First-principles data

[r2SCAN with HSE06 band edges] monoclinic hafnium oxide, Bi-for-Hf substitution (remark: further charges may be stable): (+1/−1) level relative to the valence band maximum = 2.03 eV, (+1/−1) level's depth below the conduction band minimum = 3.66 eV